First-principles data

formula	space group	method	dE_g/d ln V of the lowest direct gap (HSE06) [eV]
ScAl3C3	Pbca	HSE06 under pressure (with r2SCAN's cells and pressures)	0.84